Computed values

[PBEsol] ScInN2 in R-3m: reciprocal of the direction-averaged inverse hole effective mass = 0.400 m0, Hill-averaged shear modulus GH = 121.3 GPa, polycrystalline Young's modulus (Hill) = 301.8 GPa, elastic stiffness constant C11 = 383.7 GPa, elastic stiffness constant C12 = 112.4 GPa
[PBEsol] rock-salt AgCl in Fm-3m, started as rocksalt: isotropic aggregate VP = 3.381 km s⁻¹, aggregate shear-wave velocity VS = 1.153 km s⁻¹, Debye temperature from elastic wave velocities = 143.2 K [measured: longitudinal speed of sound = 3.132 km/s (rock salt, 293 K, Hill average of single-crystal constants, ultrasonic pulse), transverse speed of sound = 1.194 km/s (rock salt, 295 K, Hill average of single-crystal elastic constants, ultrasonic pulse), Debye temperature = 180 K (calorimetric, Debye fit near T = 0.3 theta)]